DFT results

gas-phase reaction MoCl3(OH)2 → MoCl2(OH)2 + Cl by a collision-limit estimate on ωB97M(2)//PBE0-D3(BJ) (remark: not checked against measurements) => upper limit of log10 k∞ (k∞ in s⁻¹) at 200 °C -10.2, upper limit of log10 k∞ (k∞ in s⁻¹) at 300 °C -5.5, upper limit of log10 k∞ (k∞ in s⁻¹) at 400 °C -2.1
ScAl3 (space group Pm-3m), unsupported 0.72-nm-thick nanosheet with (110) faces, made, thickness 5 atomic layers, two Al-terminated surfaces, plus an ordered top-side H adlayer, areal density 4.2 at./nm² by RPBE on rescaled r²SCAN geometries (remark: this method missed its lab check on elements' work functions) => electron work function W, mean of the top and bottom sides 3.99 eV
a-InZnO (In:Zn = 1:5), O atom (bonded to 4 Zn; 2.90 Å from the defect) at an O vacancy (charge 0; the missing O was bonded to 1 In and 3 Zn; nearest metals Zn at 1.6 Å, Zn at 1.7 Å, In at 2.2 Å, Zn at 2.6 Å and Zn at 3.1 Å) by HSE06 on r²SCAN geometries (remark: such values missed their lab check; a learned potential made the glass) => ¹⁷O C_Q -2.08 MHz
N2O adsorbed on CO-precovered Ru(0001) with 7.9 CO per nm², 1.02 nm² of surface per periodic cell by RPBE//rev-vdW-DF2 (remark: the same calculation in rev-vdW-DF2 missed its lab check on clean surfaces) => adsorption energy, with more negative values meaning stronger binding 0.69 eV
tricarbonyl(1,3-cyclohexadiene)ruthenium adsorbed on amorphous Si2N2O with 1.7 NH2, 3.4 OH and 3.4 NH per nm², molecularly adsorbed at 0.85 per nm² by rev-vdW-DF2//r²SCAN+rVV10 (remark: not checked against measurements; one small patch, and a learned potential made the glass; the surface is metastable, as it has a lower form) => Ead (negative values indicate attraction to the surface) -0.71 eV
hydroxylated monoclinic HfO2(-111) surface (2.3 terminal OH/nm², 2.3 bridging OH/nm²), C atom (in C6H18N3Zr; bonded to 3 H and N; one of 6 alike) of reacted Zr(NMe2)4 (split into C6H18N3Zr (on Hf and O) and C2H7N (with H from the slab, with no bond to the surface)), adsorption density 0.76 nm⁻² by r²SCAN ΔSCF on r²SCAN+rVV10 geometries (remark: not checked against measurements; other products may be lower) => C 1s binding energy shift with respect to C bound to 3 H and one N in gas-phase TDMAZr -0.09 eV, initial-state contribution to the C 1s core-level shift relative to C bonded to 3 H and N in gas-phase Zr(NMe2)4 0.74 eV, final-state (screening) part of the C 1s shift (relative to C bonded to 3 H and N in gaseous Zr(NMe2)4) -0.83 eV
P in place of one Si atom 6.1 Å below the Si-terminated CoSi2(111) surface by RPBE on rescaled rev-vdW-DF2 geometries (remark: the same calculation in rev-vdW-DF2 missed its lab check on pure metals; the thin clean slab is slightly more stable with its upper planes slid) => ΔE for host + PH3(g) → host with P in place of one Si + 3/2 H2(g) + Si(s) 0.26 eV
bare Mo(110) surface, reaction Ru(tmm)(CO)3 → Ru(tmm)(CO)2* + CO* (Ru(tmm)(CO)3 = tricarbonyl(trimethylenemethane)ruthenium) at a full inhibitor layer of trimethoxy(propyl)silane (bound by Si(nPr)(OMe)3 → SiC5H13O2* + CH2O* + ½ H2; 2.0 per nm²), cell footprint 1.54 nm² by optB88-vdW//r²SCAN+rVV10 (remark: not checked against measurements; the inhibitors move aside, over an unknown barrier) => reaction energy before product desorption, relative to the separated reactants -0.55 eV
4H-SiC (space group P63mc), interstitial Ru by r2SCAN => QTAIM charge of the Ru atom with the defect in the +2 charge state -0.04 e, QTAIM charge of the Ru atom with the defect in the +1 charge state -0.16 e, QTAIM charge of the Ru atom with the defect in the 0 charge state -0.91 e, QTAIM charge of the Ru atom with the defect in the -1 charge state -1.07 e, QTAIM charge of the Ru atom with the defect in the -2 charge state -1.32 e
displacement of H2O from [NiF3(H2O)3]⁻ by F⁻ to form [NiF4(H2O)2]²⁻ in water by ωB97M-V/SMD//B3LYP-D4 with 12 explicit outer waters (remark: this method missed its lab check; the method's mean absolute error on like measurements is 1.8 log units; a species may have a lower form) => decadic logarithm of the complexation constant at 25 °C -2.7, standard free energy of reaction (ΔG°_r, 25 °C) 15.1 kJ/mol
loss of one H atom from adsorbed CH2NH to the surface, forming CHNH* and H*, on Al-terminated Al3Ti(110) by RPBE//rev-vdW-DF2 => activation energy from the adsorbed reactant 0.74 eV, transition-state energy referenced to the vapor-phase reactant -0.07 eV
the aqueous cleavage of the Sn-O bond of Sn(OH)3-OGa(OH)2(H2O) (a cluster model of an oxide of In, Ga, Zn or Sn, such as IGZO or ITO) by acid hydrolysis with H3O⁺, 3 further explicit waters, etchant at 1 mol/L, hydrolysis by PBE0-D3(BJ)/SMD//B3LYP-D4 (remark: this method missed its lab check; the change with temperature is unreliable; the metal has fewer neighbors than in many solids, so may react far more easily than its film; the metal may hold too few waters; ωB97M-V's barriers on metals are below measured ones; forms with a further bridge, which can be much lower, were left out) => log10(k_Eyring/s⁻¹) per bond at 80 °C with 1 mol/L etchant 7.8, log10(k_Eyring/s⁻¹) per bond at 160 °C with 1 mol/L etchant 8.7
SiO2(101) surface (α-cristobalite) bearing 4.9 OH/nm² as single silanols, reaction O-H* + Cu(dmap)2 → O-Cu(dmap)* + Hdmap (first ligand exchange; dmap = 1-dimethylamino-2-propoxo), cell cross-section 1.63 nm² parallel to the surface by r²SCAN+rVV10 => Bader atomic charge Q(H) of the reacting atom in the transition-state structure 0.64 e, Bader atomic charge Q(Cu) of the reacting atom in the transition-state structure 1.10 e, Bader atomic charge Q(N) of the reacting atom in the transition-state structure -1.04 e
wurtzite GaN, Sc–vacancy complex (Sc_Ga–V_N), total spin moment of 1 μB in the 0 charge state and 2 μB in the -1 charge state by DD-r²SCAN (remark: the spin is unsure) => (0/-1) charge transition level above the VBM 3.29 eV, (0/-1) charge transition level below the CBM 0.40 eV
SiClI* on Si-terminated C54-TiSi2(111) by RPBE//rev-vdW-DF2 (remark: the same calculation in rev-vdW-DF2 missed its lab check; some starts fell apart, so it may be short-lived) => energy of formation from HCl(g), SiH4(g), HI(g) and H2(g) -1.36 eV
the gas-phase silylation ScBr3 + Si2H6 → Sc(SiH3)Br2 + SiH3Br by CCSD(T)//ωB97X-D3(BJ) (remark: not checked against measurements) => ΔH_rxn at 298 K 140.4 kJ/mol